Relaxed structures from a DFT study of C on Si's site near the interface of nitrided SiO2 on the polar faces of 4H-SiC

They can include metastable forms and reference structures, such as a clean host or a free molecule. Learned potentials proposed many of the starting structures, and made any amorphous part.

A periodic cell (C84H3N13O62Si121, charge -1, net moment 1 μB), relaxed in r2SCAN:
283
Lattice="11.0972 0 0 -0.4268 11.089 0 -0.4669 -0.38 26.8402" pbc="T T T"
C 7.984 0.706 0.536
C 2.024 2.064 0.711
C 3.285 7.292 0.69
C 0.206 7.953 0.682
C 10.127 2.945 0.793
C 6.338 6.521 0.755
N 5.003 1.382 0.916
C 1.213 5.064 0.858
N 8.371 8.789 0.881
N 5.403 9.569 0.859
N 2.448 10.254 0.933
N 10.541 10.975 0.89
N 7.092 3.614 0.966
N 4.191 4.29 0.967
N 9.247 5.83 1.001
Si 9.726 1.139 1.305
Si 6.678 1.907 1.347
Si 5.025 7.858 1.282
Si 1.993 8.555 1.328
Si 10.043 9.293 1.293
Si 7.101 10.011 1.252
Si 1.574 0.328 1.357
Si 3.756 2.594 1.36
Si 0.762 3.338 1.423
Si 8.773 4.141 1.43
Si 5.839 4.782 1.436
Si 2.942 5.52 1.425
Si 8.046 7.081 1.405
Si 4.137 10.762 1.357
Si -0.161 6.255 1.464
C 1.575 0.382 3.24
C 9.679 1.138 3.205
C 6.707 1.861 3.235
C 4.991 7.778 3.195
C 1.991 8.5 3.221
C 10.121 9.242 3.202
C 7.126 10.033 3.179
C 4.141 10.737 3.24
C 3.712 2.598 3.251
C 0.744 3.341 3.285
C 8.828 4.094 3.294
C 5.853 4.834 3.299
C 2.881 5.569 3.29
C -0.122 6.292 3.311
C 7.977 7.062 3.276
Si 8.834 10.491 3.844
Si 6.275 0.145 3.876
Si 3.287 0.875 3.883
Si 0.296 1.611 3.876
Si 8.403 2.358 3.888
Si 5.425 3.094 3.899
Si 2.452 3.834 3.912
Si 10.544 4.567 3.921
Si 7.553 5.334 3.925
Si 4.58 6.068 3.908
Si 1.589 6.79 3.906
Si 9.687 7.542 3.905
Si 6.696 8.303 3.862
Si 3.708 9.011 3.862
Si 0.719 9.741 3.865
C 8.832 10.484 5.747
C 6.275 0.143 5.774
C 3.291 0.88 5.768
C 0.295 1.613 5.757
C 8.408 2.357 5.777
C 5.431 3.099 5.785
C 2.446 3.839 5.791
C 10.545 4.574 5.795
C 7.553 5.33 5.803
C 4.577 6.069 5.793
C 1.585 6.794 5.792
C 9.685 7.539 5.787
C 6.691 8.288 5.768
C 3.708 9.01 5.766
C 0.723 9.737 5.753
Si 1.579 0.375 6.367
Si 9.688 1.116 6.387
Si 6.705 1.864 6.42
Si 3.727 2.603 6.408
Si 0.732 3.338 6.402
Si 8.83 4.088 6.409
Si 5.847 4.829 6.428
Si 2.872 5.569 6.42
Si -0.13 6.308 6.414
Si 7.976 7.056 6.423
Si 4.99 7.792 6.422
Si 2.002 8.518 6.415
Si 10.116 9.261 6.405
Si 7.125 10.004 6.41
Si 4.139 10.737 6.408
C 1.582 0.369 8.22
C 9.69 1.111 8.259
C 6.705 1.866 8.309
C 3.732 2.607 8.282
C 0.733 3.339 8.274
C 8.825 4.094 8.278
C 5.841 4.827 8.315
C 2.873 5.57 8.297
C -0.134 6.311 8.288
C 7.977 7.055 8.314
C 4.986 7.789 8.311
C 1.999 8.519 8.306
C 10.118 9.263 8.291
C 7.122 10.002 8.303
C 4.136 10.739 8.298
Si -0.103 -0.098 8.906
Si 7.995 0.635 8.941
Si 2.029 2.068 8.861
Si 10.095 2.842 8.868
Si 7.128 3.598 8.942
Si 1.16 5.089 8.897
Si 9.264 5.811 8.937
Si 8.415 8.787 8.947
Si 2.416 10.253 8.93
Si 4.993 1.372 8.95
Si 4.132 4.326 8.958
Si 6.265 6.557 8.951
Si 3.277 7.296 8.964
Si 0.29 8.029 8.953
Si 5.407 9.511 8.958
C 1.994 1.874 10.73
C 10.086 2.842 10.713
C 0.091 -0.04 10.814
C 8.035 0.636 10.834
C 5 1.375 10.847
C 7.135 3.603 10.832
C 1.165 5.064 10.755
C 9.267 5.809 10.833
C 6.263 6.56 10.845
C 8.437 8.82 10.841
C 2.273 10.382 10.847
C 4.107 4.305 10.865
C 3.252 7.319 10.869
C 0.277 8.012 10.858
C 5.369 9.518 10.86
C 1.587 0.388 11.055
Si 0.741 3.258 11.171
Si 8.867 4.068 11.443
Si 7.997 7.069 11.445
Si 9.795 1.145 11.453
Si 6.718 1.874 11.454
Si 3.656 2.538 11.503
Si 5.846 4.817 11.482
Si 2.828 5.554 11.497
Si -0.119 6.266 11.492
Si 4.967 7.775 11.505
Si 1.941 8.574 11.515
Si 10.183 9.329 11.498
Si 7.112 10.021 11.468
Si 4.061 10.772 11.502
C 0.75 3.289 12.894
C 9.752 1.175 13.34
C 6.693 1.887 13.321
C 8 7.065 13.309
C 3.677 2.596 13.42
C 8.905 4.056 13.356
C 5.897 4.834 13.389
C 2.822 5.515 13.425
C -0.129 6.254 13.432
C 4.963 7.735 13.424
C 1.95 8.515 13.404
C 10.134 9.322 13.411
C 7.113 10.02 13.354
C 4.108 10.731 13.403
Si 8.43 2.356 13.922
Si 2.209 3.744 13.91
Si -0.359 4.38 13.896
Si 7.658 5.331 13.92
Si 8.829 10.561 13.947
Si 6.251 0.166 13.964
C 1.562 0.44 13.973
Si 0.401 1.813 13.986
Si 5.42 3.126 13.995
Si 9.686 7.591 13.963
Si 6.697 8.274 13.976
Si 3.667 8.993 13.957
Si 3.279 0.884 14.148
Si 4.547 5.972 14.051
Si 1.558 6.737 14.085
Si 0.723 9.803 14.178
C 0.722 3.385 15.212
O 7.922 5.443 15.543
H 6.713 8.262 15.458
O 8.436 2.195 15.568
O 3.485 8.891 15.586
O 8.603 10.73 15.593
N 6.364 0.416 15.713
O 3.743 0.999 15.745
O 4.555 5.687 15.697
N 9.508 7.743 15.686
N 5.444 3.128 15.763
N 1.622 6.731 15.878
N 0.74 9.332 15.912
Si 7.986 0.755 16.195
Si 5.161 1.496 16.337
H 0.709 3.409 16.302
Si 2.137 8.365 16.326
Si 8.973 6.293 16.433
Si 5.02 4.503 16.727
O 10.323 5.399 16.732
Si -0.618 8.709 16.75
Si 0.596 6.191 17.186
O 6.106 5.177 17.741
O 7.983 0.871 17.781
O 3.914 3.923 17.817
O 8.22 6.757 17.762
O 0.008 7.602 17.78
O 2.629 8.293 17.851
O 9.741 9.623 17.876
O 5.046 1.574 17.966
Si 6.871 6.352 18.531
O 1.154 5.592 18.621
Si 4.031 2.592 18.746
O 5.96 7.685 18.692
O 0.291 0.617 18.818
O 2.572 1.921 18.923
Si 10.012 10.447 19.228
Si 7.642 0.391 19.272
O 6.047 10.346 19.322
O 2.065 10.357 19.323
Si 2.485 8.797 19.358
Si 1.75 0.692 19.525
Si 5.547 8.846 19.741
O 9.018 -0.228 19.82
O 7.425 5.822 19.952
Si 0.682 6.344 20.018
O 3.96 8.782 20.018
O 7.405 1.734 20.142
O 10.139 6.208 20.13
O 1.45 7.794 20.117
O 4.594 2.849 20.237
O -0.374 9.788 20.573
Si 8.798 5.521 20.753
O 8.918 3.893 20.865
O 1.464 0.83 21.135
O 6.251 8.454 21.139
Si 7.912 2.709 21.341
O 1.181 5.617 21.392
Si 5.117 2.626 21.741
Si 0.226 10.671 21.815
O 6.542 3.383 21.911
O 5.422 1.076 22.141
O 8.57 6.132 22.226
O 7.613 10.423 22.174
O 8.647 1.841 22.501
Si 6.615 9.207 22.501
O 10.547 0.077 22.755
O 3.986 3.121 22.77
O 1.264 9.903 22.8
Si 8.989 0.337 22.999
Si 1.286 5.774 22.99
O 5.311 9.812 23.235
O 2.339 6.919 23.434
Si 5.281 0.239 23.519
Si 7.725 6.607 23.494
O 7.33 8.16 23.459
O 1.826 4.374 23.566
O 6.392 5.702 23.665
O -0.104 6.129 23.727
O 3.723 0.224 23.874
Si 3.182 3.665 24.049
Si 2.036 10.358 24.156
O 8.647 0.022 24.57
O 4.583 7.32 24.678
O 6.152 0.866 24.756
O 4.196 4.685 24.791
Si 5.292 5.867 24.828
O 8.63 6.533 24.811
Si 2.985 7.521 24.78
O 2.568 9.056 24.927
O 1.504 0.133 25.121
O 2.649 2.532 25.073
Si 10.123 6.053 25.09
O -0.056 2.161 25.203
O 8.267 2.374 25.342
Si 7.608 0.867 25.504
O 9.982 4.47 25.454
Si 1.42 1.653 25.68
Si 9.732 2.914 25.817
O 2.527 6.7 26.111
O -0.289 7.15 26.11
O 6.129 5.878 26.203
H 0.793 4.692 26.608

A periodic cell (C84H3N13O62Si121), relaxed in r2SCAN:
283
Lattice="11.0972 0 0 -0.4268 11.089 0 -0.4669 -0.38 26.8402" pbc="T T T"
C 7.986 0.702 0.553
C 2.029 2.06 0.718
C 3.287 7.289 0.702
C 0.209 7.948 0.694
C 10.13 2.94 0.805
C 6.342 6.514 0.764
N 5.007 1.378 0.933
C 1.216 5.059 0.872
N 8.375 8.786 0.896
N 5.407 9.566 0.875
N 2.451 10.25 0.948
N 10.544 10.971 0.905
N 7.096 3.607 0.983
N 4.195 4.285 0.981
N 9.251 5.823 1.017
Si 9.729 1.135 1.316
Si 5.029 7.853 1.289
Si 1.995 8.551 1.339
Si 10.047 9.288 1.304
Si 7.104 10.007 1.263
Si 1.578 0.325 1.366
Si 6.682 1.902 1.362
Si 3.759 2.589 1.37
Si 0.765 3.333 1.432
Si 8.778 4.135 1.442
Si 5.843 4.776 1.446
Si 2.945 5.515 1.435
Si 8.05 7.075 1.413
Si 4.141 10.758 1.369
Si -0.157 6.25 1.476
C 9.684 1.133 3.221
C 4.995 7.772 3.206
C 1.994 8.497 3.236
C 10.126 9.238 3.218
C 7.13 10.029 3.195
C 1.579 0.378 3.256
C 6.711 1.856 3.255
C 3.714 2.592 3.267
C 0.748 3.334 3.299
C 8.834 4.087 3.31
C 5.857 4.827 3.313
C 2.884 5.564 3.304
C -0.118 6.287 3.328
C 7.982 7.056 3.288
C 4.144 10.733 3.257
Si 6.277 0.139 3.888
Si 3.29 0.87 3.897
Si 0.301 1.605 3.89
Si 8.409 2.351 3.901
Si 5.426 3.088 3.911
Si 2.455 3.828 3.922
Si 10.551 4.56 3.934
Si 7.559 5.327 3.932
Si 4.585 6.062 3.913
Si 1.593 6.787 3.917
Si 9.692 7.539 3.916
Si 6.701 8.297 3.868
Si 3.711 9.006 3.871
Si 0.723 9.737 3.878
Si 8.839 10.486 3.855
C 6.275 0.137 5.792
C 3.293 0.874 5.79
C 0.302 1.607 5.781
C 8.416 2.348 5.796
C 5.431 3.091 5.803
C 2.45 3.834 5.808
C 10.554 4.566 5.815
C 7.56 5.323 5.813
C 4.582 6.063 5.801
C 1.59 6.793 5.809
C 9.691 7.538 5.805
C 6.697 8.282 5.777
C 3.712 9.004 5.781
C 0.728 9.735 5.775
C 8.838 10.479 5.764
Si 1.583 0.37 6.388
Si 9.697 1.106 6.406
Si 6.71 1.857 6.426
Si 3.724 2.597 6.426
Si 0.742 3.329 6.422
Si 8.837 4.082 6.416
Si 5.853 4.823 6.43
Si 2.878 5.565 6.423
Si -0.124 6.303 6.42
Si 7.981 7.05 6.426
Si 4.996 7.784 6.422
Si 2.009 8.518 6.431
Si 10.122 9.261 6.422
Si 7.129 9.998 6.413
Si 4.138 10.729 6.422
C 1.587 0.364 8.255
C 9.704 1.099 8.291
C 6.714 1.861 8.316
C 3.725 2.598 8.314
C 0.745 3.325 8.31
C 8.832 4.088 8.289
C 5.848 4.821 8.32
C 2.88 5.566 8.301
C -0.128 6.305 8.297
C 7.984 7.048 8.321
C 4.993 7.78 8.313
C 2.006 8.522 8.336
C 10.127 9.268 8.323
C 7.127 9.996 8.307
C 4.132 10.73 8.324
Si 7.999 0.627 8.942
Si 5.004 1.367 8.948
Si 2.03 2.041 8.917
Si 10.097 2.837 8.879
Si 7.134 3.593 8.944
Si 1.169 5.088 8.899
Si 9.271 5.805 8.941
Si 8.417 8.78 8.946
Si -0.079 -0.098 8.956
Si 4.14 4.326 8.956
Si 6.272 6.55 8.95
Si 3.287 7.288 8.961
Si 0.295 8.019 8.961
Si 5.415 9.499 8.95
Si 2.408 10.26 8.971
C 10.087 2.837 10.727
C 8.032 0.628 10.838
C 5.013 1.371 10.839
C 2.003 1.875 10.81
C 7.142 3.6 10.838
C 1.175 5.074 10.757
C 9.275 5.802 10.842
C 6.273 6.551 10.846
C 8.433 8.808 10.838
C 5.385 9.5 10.849
C 0.09 -0.046 10.894
C 4.123 4.314 10.862
C 3.268 7.304 10.868
C 0.28 8.004 10.868
C 2.287 10.368 10.915
Si 0.741 3.281 11.158
C 1.599 0.384 11.412
Si 6.724 1.872 11.449
Si 8.869 4.066 11.45
Si 8 7.06 11.443
Si 9.773 1.141 11.453
Si 3.685 2.558 11.47
Si 5.859 4.817 11.487
Si 2.839 5.55 11.498
Si -0.114 6.259 11.499
Si 4.98 7.762 11.5
Si 1.959 8.543 11.496
Si 10.164 9.308 11.485
Si 7.115 10.009 11.461
Si 4.098 10.755 11.466
C 0.744 3.334 12.877
C 1.6 0.415 13.321
C 9.736 1.171 13.346
C 6.693 1.884 13.315
C 8.002 7.063 13.306
C 7.109 10.012 13.346
C 4.138 10.716 13.346
C 3.696 2.612 13.366
C 8.907 4.05 13.369
C 5.907 4.834 13.401
C 2.828 5.507 13.436
C 4.969 7.727 13.421
C 1.97 8.491 13.373
C 10.114 9.317 13.385
C -0.123 6.25 13.455
Si 6.252 0.162 13.946
Si 0.382 1.819 13.856
Si 8.413 2.358 13.935
Si 2.223 3.732 13.894
Si -0.365 4.374 13.913
Si 7.668 5.335 13.932
Si 3.686 8.992 13.928
Si 3.322 0.886 13.956
Si 5.425 3.127 13.991
Si 9.682 7.589 13.958
Si 6.7 8.267 13.978
Si 0.724 9.765 14.023
Si 8.804 10.556 13.951
Si 4.554 5.967 14.063
Si 1.572 6.742 14.088
C 0.76 3.268 15.194
O 7.961 5.468 15.546
H 6.713 8.26 15.459
O 3.599 0.961 15.596
O 8.379 2.19 15.575
O 3.496 8.964 15.553
O 8.534 10.739 15.585
N 6.277 0.41 15.691
O 4.554 5.685 15.705
N 9.508 7.799 15.669
N 5.353 3.099 15.753
N 0.739 9.474 15.79
N 1.639 6.831 15.866
Si 7.901 0.755 16.199
Si 5.014 1.455 16.28
H 0.75 3.23 16.283
Si 2.132 8.48 16.287
Si 8.994 6.343 16.436
Si 5.012 4.496 16.737
O 10.37 5.472 16.702
Si -0.616 8.815 16.683
Si 0.619 6.292 17.18
O 6.134 5.172 17.71
O 0.038 7.725 17.713
O 7.895 0.867 17.779
O 3.921 3.94 17.845
O 8.227 6.789 17.759
O 2.579 8.485 17.819
O 9.769 9.725 17.818
O 4.854 1.501 17.897
Si 6.879 6.352 18.525
O 1.164 5.689 18.607
O 5.954 7.674 18.698
O 0.275 0.674 18.844
Si 3.986 2.593 18.759
O 2.495 2.024 18.997
Si 10.009 10.485 19.22
Si 7.614 0.384 19.285
O 6.019 10.341 19.337
Si 2.461 8.884 19.365
O 2.078 10.455 19.407
Si 1.711 0.767 19.596
Si 5.529 8.835 19.748
O 8.996 -0.249 19.791
O 7.44 5.809 19.934
Si 0.683 6.397 20.028
O 3.94 8.778 19.996
O 7.414 1.735 20.145
O 10.142 6.225 20.117
O 1.424 7.861 20.092
O 4.641 2.793 20.215
O -0.38 9.819 20.56
Si 8.807 5.523 20.753
O 8.931 3.895 20.87
O 1.395 0.883 21.195
O 6.216 8.444 21.152
Si 7.922 2.711 21.347
O 1.195 5.672 21.39
Si 5.133 2.612 21.742
Si 0.2 10.675 21.837
O 6.55 3.385 21.91
O 5.443 1.071 22.16
O 8.572 6.14 22.22
O 7.582 10.428 22.161
O 8.655 1.835 22.503
Si 6.597 9.204 22.51
O 3.985 3.118 22.748
O 10.514 0.026 22.788
O 1.26 9.906 22.796
Si 8.96 0.324 23.007
Si 1.295 5.787 22.995
O 5.304 9.807 23.264
O 2.35 6.923 23.449
Si 5.277 0.239 23.539
O 1.834 4.373 23.537
Si 7.73 6.611 23.494
O 7.337 8.164 23.456
O 6.397 5.706 23.67
O -0.096 6.126 23.736
O 3.714 0.23 23.866
Si 3.185 3.661 24.032
Si 2.034 10.359 24.156
O 8.609 0.008 24.573
O 4.591 7.318 24.702
O 6.131 0.871 24.785
O 4.198 4.68 24.777
Si 5.297 5.86 24.834
O 8.637 6.534 24.81
Si 2.994 7.526 24.795
O 2.574 9.062 24.931
O 1.504 0.132 25.126
O 2.645 2.537 25.065
Si 10.127 6.05 25.097
O -0.056 2.158 25.213
O 8.267 2.366 25.354
Si 7.594 0.865 25.519
O 9.981 4.468 25.465
Si 1.423 1.653 25.681
Si 9.732 2.91 25.826
O 2.527 6.705 26.125
O -0.289 7.143 26.124
O 6.129 5.857 26.214
H 0.793 4.687 26.622

A periodic cell (C84H3N13O62Si121, charge +1, net moment 1 μB), relaxed in r2SCAN:
283
Lattice="11.0972 0 0 -0.4268 11.089 0 -0.4669 -0.38 26.8402" pbc="T T T"
C 7.982 0.705 0.539
C 2.021 2.062 0.713
C 3.282 7.291 0.689
C 0.204 7.952 0.682
C 10.125 2.943 0.794
C 6.338 6.518 0.755
N 5.001 1.381 0.921
C 1.211 5.062 0.862
N 8.369 8.789 0.885
N 5.401 9.569 0.863
N 2.446 10.253 0.939
N 10.538 10.974 0.895
N 7.09 3.611 0.973
N 4.189 4.288 0.973
N 9.245 5.827 1.009
Si 7.099 10.011 1.245
Si 1.572 0.327 1.35
Si 9.723 1.139 1.298
Si 6.677 1.905 1.343
Si 5.023 7.855 1.272
Si 1.99 8.553 1.322
Si 10.04 9.291 1.285
Si 3.752 2.593 1.353
Si 0.759 3.336 1.417
Si 8.772 4.139 1.425
Si 5.837 4.78 1.432
Si 2.94 5.519 1.421
Si 8.044 7.079 1.4
Si 4.135 10.761 1.351
Si -0.163 6.253 1.46
C 1.573 0.381 3.244
C 9.676 1.136 3.208
C 6.704 1.86 3.242
C 4.989 7.776 3.196
C 1.989 8.499 3.224
C 10.118 9.241 3.205
C 7.123 10.031 3.183
C 4.138 10.736 3.243
C 3.709 2.596 3.255
C 0.741 3.339 3.288
C 8.825 4.091 3.299
C 5.85 4.831 3.304
C 2.878 5.567 3.294
C -0.124 6.291 3.317
C 7.975 7.06 3.28
Si 8.831 10.489 3.835
Si 6.272 0.143 3.87
Si 3.286 0.874 3.873
Si 0.292 1.61 3.865
Si 8.401 2.356 3.881
Si 5.421 3.092 3.894
Si 2.449 3.833 3.905
Si 10.542 4.564 3.915
Si 7.551 5.332 3.918
Si 4.578 6.067 3.901
Si 1.586 6.789 3.9
Si 9.684 7.541 3.899
Si 6.693 8.301 3.854
Si 3.706 9.009 3.853
Si 0.715 9.738 3.855
C 6.271 0.141 5.78
C 3.289 0.879 5.771
C 0.291 1.613 5.76
C 8.405 2.354 5.782
C 5.426 3.096 5.793
C 2.442 3.838 5.797
C 10.543 4.572 5.801
C 7.55 5.328 5.805
C 4.574 6.068 5.795
C 1.582 6.794 5.798
C 9.682 7.538 5.794
C 6.688 8.286 5.77
C 3.705 9.008 5.769
C 0.719 9.735 5.756
C 8.829 10.482 5.751
Si 1.576 0.374 6.339
Si 9.684 1.113 6.375
Si 6.702 1.862 6.412
Si 3.72 2.603 6.4
Si 0.73 3.337 6.39
Si 8.826 4.088 6.399
Si 5.844 4.829 6.42
Si 2.871 5.569 6.413
Si -0.132 6.306 6.405
Si 7.971 7.054 6.415
Si 4.988 7.789 6.413
Si 2.002 8.518 6.404
Si 10.111 9.26 6.393
Si 7.12 10 6.401
Si 4.136 10.734 6.395
C 1.579 0.37 8.21
C 9.689 1.108 8.269
C 6.704 1.864 8.31
C 3.721 2.603 8.301
C 0.73 3.335 8.287
C 8.821 4.093 8.278
C 5.837 4.825 8.317
C 2.869 5.57 8.301
C -0.136 6.308 8.289
C 7.974 7.053 8.316
C 4.983 7.786 8.312
C 1.997 8.521 8.319
C 10.116 9.264 8.304
C 7.117 10 8.305
C 4.131 10.737 8.31
Si 2.016 2.068 8.83
Si -0.104 -0.098 8.865
Si 7.988 0.629 8.934
Si 4.999 1.372 8.941
Si 10.083 2.845 8.858
Si 7.124 3.598 8.935
Si 1.159 5.091 8.892
Si 9.26 5.81 8.93
Si 6.262 6.554 8.946
Si 0.286 8.019 8.945
Si 8.406 8.783 8.941
Si 2.413 10.255 8.889
Si 4.131 4.331 8.953
Si 3.281 7.292 8.958
Si 5.407 9.502 8.951
C 10.076 2.845 10.711
C 0.129 -0.035 10.836
C 8.041 0.631 10.834
C 5.014 1.374 10.842
C 1.981 1.827 10.758
C 7.133 3.603 10.831
C 1.163 5.052 10.759
C 9.264 5.806 10.833
C 6.26 6.558 10.845
C 8.437 8.819 10.84
C 4.103 4.3 10.867
C 3.25 7.316 10.871
C 0.274 7.996 10.855
C 5.366 9.514 10.86
C 2.251 10.4 10.88
C 1.593 0.383 10.976
Si 0.717 3.259 11.153
Si 9.782 1.159 11.441
Si 8.856 4.074 11.44
Si 7.993 7.064 11.443
Si 6.73 1.878 11.452
Si 3.69 2.536 11.492
Si 5.848 4.817 11.485
Si 2.827 5.548 11.5
Si -0.126 6.253 11.49
Si 4.968 7.769 11.507
Si 1.93 8.545 11.505
Si 10.181 9.298 11.484
Si 7.112 10.016 11.467
Si 4.088 10.781 11.489
C 0.771 3.276 12.885
C 9.749 1.166 13.331
C 6.697 1.885 13.318
C 7.998 7.064 13.306
C 3.684 2.592 13.407
C 8.909 4.05 13.353
C 5.901 4.833 13.392
C 2.823 5.509 13.43
C -0.126 6.248 13.435
C 4.961 7.732 13.426
C 1.954 8.509 13.389
C 10.131 9.32 13.395
C 7.111 10.014 13.352
C 4.111 10.728 13.386
Si 8.422 2.356 13.927
Si 2.223 3.742 13.906
Si -0.366 4.386 13.888
Si 7.662 5.332 13.927
Si 8.816 10.552 13.95
Si 6.263 0.167 13.969
C 1.568 0.437 14.001
Si 0.348 1.837 13.983
Si 5.438 3.13 14.007
Si 9.677 7.581 13.966
Si 6.697 8.267 13.984
Si 3.674 8.987 13.955
Si 3.352 0.899 14.142
Si 4.552 5.968 14.064
Si 1.562 6.729 14.097
Si 0.708 9.725 14.17
C 0.723 3.366 15.202
O 7.943 5.445 15.54
H 6.712 8.26 15.464
O 8.442 2.185 15.564
O 3.474 8.927 15.576
O 8.601 10.732 15.586
N 6.355 0.418 15.709
O 3.728 0.992 15.738
O 4.55 5.681 15.7
N 9.508 7.761 15.678
N 5.432 3.124 15.764
N 1.627 6.761 15.875
N 0.736 9.366 15.893
Si 7.98 0.751 16.211
H 0.69 3.352 16.289
Si 2.144 8.388 16.34
Si 5.154 1.496 16.354
Si 8.983 6.302 16.44
Si 5.025 4.508 16.747
O 10.35 5.418 16.7
Si -0.635 8.737 16.752
Si 0.605 6.216 17.2
O 6.127 5.187 17.727
O 7.967 0.872 17.786
O 3.921 3.925 17.823
O 8.232 6.767 17.76
O 0.016 7.636 17.761
O 2.626 8.33 17.855
O 9.739 9.657 17.864
O 5.027 1.57 17.968
Si 6.883 6.36 18.542
O 1.16 5.616 18.62
O 5.97 7.69 18.689
O 0.305 0.624 18.811
Si 4.029 2.599 18.772
O 2.568 1.936 18.931
Si 10.02 10.464 19.238
Si 7.64 0.398 19.294
O 6.05 10.348 19.325
O 2.081 10.375 19.336
Si 2.491 8.814 19.38
Si 1.753 0.705 19.546
O 9.025 -0.216 19.818
Si 5.558 8.846 19.751
O 7.441 5.818 19.948
Si 0.69 6.348 20.041
O 3.969 8.777 20.018
O 7.41 1.748 20.145
O 10.149 6.209 20.127
O 1.45 7.803 20.113
O 4.609 2.856 20.245
O -0.365 9.795 20.567
Si 8.809 5.524 20.766
O 8.929 3.897 20.876
O 1.457 0.839 21.148
O 6.263 8.449 21.142
Si 7.92 2.716 21.355
O 1.196 5.618 21.401
Si 5.126 2.633 21.758
Si 0.227 10.67 21.826
O 6.551 3.392 21.922
O 5.428 1.081 22.145
O 8.574 6.148 22.228
O 7.609 10.428 22.17
O 8.653 1.841 22.507
Si 6.617 9.209 22.508
O 10.544 0.067 22.761
O 3.988 3.128 22.776
O 1.268 9.899 22.801
Si 8.987 0.335 23.003
Si 1.296 5.774 23.003
O 5.306 9.811 23.23
O 2.352 6.918 23.439
Si 5.278 0.238 23.52
Si 7.726 6.616 23.499
O 7.333 8.169 23.471
O 1.828 4.372 23.579
O 6.394 5.709 23.667
O -0.099 6.132 23.729
O 3.72 0.225 23.873
Si 3.186 3.666 24.058
Si 2.038 10.356 24.159
O 8.643 0.02 24.574
O 4.589 7.321 24.707
O 6.145 0.862 24.762
O 4.2 4.684 24.803
Si 5.298 5.865 24.832
O 8.632 6.534 24.816
Si 2.99 7.523 24.786
O 2.57 9.057 24.937
O 1.504 0.129 25.126
O 2.654 2.531 25.084
Si 10.125 6.054 25.088
O -0.057 2.159 25.205
O 8.263 2.375 25.347
Si 7.603 0.868 25.499
O 9.984 4.472 25.462
Si 1.42 1.652 25.674
Si 9.731 2.914 25.811
O 2.519 6.699 26.116
O -0.289 7.147 26.116
O 6.139 5.866 26.209
H 0.79 4.691 26.612
